Fe9Co7 [Pm-3m, No. 221], Al_Co defect (site 3 of 3), 1 in every 14 substituted by MACE-MPA-0 (machine-learned potential) -> substitution energy E_sub 0.10 eV
ordered W0.5Mo0.5Te2 [Pm, No. 6], Bi_Te defect (site 4 of 8), 1 in every 16 substituted by PET-OMat-S (machine-learned potential) (remark: doubtful: it includes the strain energy of another functional's geometry) -> substitution energy E_sub 1.24 eV
hcp Tl, Sn_Tl defect, 1 in every 36 substituted by PET-OMat-S (machine-learned potential) -> substitution energy E_sub 0.02 eV
WMoS3Te [P3m1], I substituting for Te, 1 in 4 by PBE+D3(BJ) -> substitution energy E_sub 0.76 eV
AgCdSb [F-43m, No. 216], Sn_Sb defect, 1 in every 8 substituted by PET-MAD-S 1.6 (machine-learned potential) -> substitution energy E_sub 0.07 eV
ordered Sn0.5Si0.5O2 [Cmmm, No. 65], In_Si defect, 1 in every 4 substituted by PBEsol (remark: doubtful) -> substitution energy E_sub 4.78 eV
ordered Si0.5Ge0.5 [P21, No. 4], B_Si defect (site 7 of 8), 1 in every 16 substituted by r2SCAN+rVV10+SOC (remark: doubtful: it includes the strain energy of another functional's geometry) -> substitution energy E_sub 0.82 eV
GeSi2 [P3m1, No. 156], P_Si defect (next to 4 Si), 1 in every 36 substituted by PBE (remark: doubtful: it includes the strain energy of another functional's geometry) -> substitution energy E_sub 0.40 eV
anti-bixbyite Mg3P2, Ge_P defect (site 2 of 2), 1 in every 16 substituted by PBE -> substitution energy E_sub 2.48 eV
ordered Si0.5Ge0.375Sn0.125 [P3m1, No. 156], P_Sn defect, 1 in every 4 substituted by MACE-MPA-0 (machine-learned potential) -> substitution energy E_sub -0.37 eV
ordered In0.5Ga0.5Se [R3m, No. 160], Zn_Ga defect, 1 in every 7 substituted by PBE+D3(BJ) -> substitution energy E_sub 0.56 eV
TaMoS3Se [P3m1, No. 156], P_S defect (site 1 of 3), 1 in every 12 substituted by rev-vdW-DF2 -> substitution energy E_sub 2.15 eV
Ta4C3 [R3m, No. 160], Cl_C defect (site 1 of 3), 1 in every 12 substituted by r2SCAN (remark: doubtful: it includes the strain energy of another functional's geometry) -> substitution energy E_sub 4.43 eV
InI [C2/c, No. 15], Cd_In defect, 1 in every 14 substituted by PET-MAD-S 1.6 (machine-learned potential) -> substitution energy E_sub 0.69 eV
ordered In0.25Ga0.75Se [P3m1, No. 156], Si_In defect, 1 in every 4 substituted by r2SCAN+D3(BJ) (remark: doubtful) -> substitution energy E_sub 1.76 eV
4H-CdI2 [P63mc, No. 186], S_I defect (site 1 of 2), 1 in every 16 substituted by MACE-MPA-0+D3(BJ) (machine-learned potential) -> substitution energy E_sub 1.29 eV